{"formula": "CuPt", "sg": "No. 123", "case": "neutral point defect H_i, 24-site supercell", "xc": "r2SCAN+rVV10", "D(E) averaged from about 0.4 eV below to about 0.4 eV above EF [states/eV per atom]": 0.647}
{"formula": "HfTaNbC3", "sg": "No. 107", "case": "neutral point defect C_i, 30-site supercell", "xc": "DFT-PBEsol", "D(E) averaged from about 0.4 eV below to about 0.4 eV above EF [states/eV per atom]": 0.283}
{"formula": "Mo6IrCu", "sg": "No. 123", "xc": "DFT-r2SCAN", "D(E) averaged from about 0.4 eV below to about 0.4 eV above EF [states/eV per atom]": 0.762}
{"formula": "Hf5ZrAl2N2", "sg": "No. 8", "xc": "DFT-PBEsol", "D(E) averaged from about 0.4 eV below to about 0.4 eV above EF [states/eV per atom]": 0.505}
{"formula": "Ru5GeSi4", "sg": "No. 166", "xc": "DFT-PBE", "D(E) averaged from about 0.4 eV below to about 0.4 eV above EF [states/eV per atom]": 0.187}
{"formula": "Ba2YCu3O8", "sg": "P4/mmm", "case": "Cs substituting for Ba, 1 in 4", "xc": "DFT-PBE", "D(E) averaged from about 0.4 eV below to about 0.4 eV above EF [states/eV per atom]": 0.602}
{"formula": "Nb2W2S5Se3", "sg": "No. 156", "case": "neutral point defect V_S (site 5 of 5), 36-site supercell", "xc": "PBE+D3(BJ)", "D(E) averaged from about 0.4 eV below to about 0.4 eV above EF [states/eV per atom]": 0.408}
{"formula": "FePd3Cu3Al", "sg": "No. 115", "xc": "DFT-PBEsol", "D(E) averaged from about 0.4 eV below to about 0.4 eV above EF [states/eV per atom]": 0.609, "near-EF spin polarization [%]": -57.61, "maximum site-projected spin moment [Bohr magnetons]": 3.077}
{"formula": "Ni4AuCuSn2", "sg": "No. 166", "xc": "WC", "D(E) averaged from about 0.4 eV below to about 0.4 eV above EF [states/eV per atom]": 0.566}
{"formula": "TiMoN2", "sg": "No. 174", "case": "point defect Hf_Ti (site 1 of 3), 11.1% Hf-doped", "xc": "DFT-PBEsol", "D(E) averaged from about 0.4 eV below to about 0.4 eV above EF [states/eV per atom]": 0.193}
{"formula": "TaWC2", "sg": "Pmm2", "xc": "DFT-PBEsol", "D(E) averaged from about 0.4 eV below to about 0.4 eV above EF [states/eV per atom]": 0.570}
{"formula": "TbLaCo4", "sg": "No. 216", "xc": "DFT-r2SCAN", "D(E) averaged from about 0.4 eV below to about 0.4 eV above EF [states/eV per atom]": 1.375, "near-EF spin polarization [%]": -69.98, "maximum site-projected spin moment [Bohr magnetons]": 5.862}
{"formula": "Ti2CN", "sg": "No. 123", "case": "neutral point defect N_C, 32-site supercell", "xc": "DFT (LDA)", "D(E) averaged from about 0.4 eV below to about 0.4 eV above EF [states/eV per atom]": 0.326}
{"formula": "Au2CuSn3", "sg": "No. 167", "case": "point defect In_Au, 25% In-doped", "xc": "vdW-DF-cx", "D(E) averaged from about 0.4 eV below to about 0.4 eV above EF [states/eV per atom]": 0.387}
{"formula": "HfNbTi2O8", "sg": "Pmmm", "case": "neutral O vacancy (next to 1 Nb and 2 Ti), 36-atom cell", "xc": "AM05", "D(E) averaged from about 0.4 eV below to about 0.4 eV above EF [states/eV per atom]": 0.300}
{"formula": "TiMoSe4", "sg": "No. 187", "case": "point defect As_Se (next to 3 Mo), 25% As-doped", "xc": "PBE+D3(BJ)", "D(E) averaged from about 0.4 eV below to about 0.4 eV above EF [states/eV per atom]": 0.657}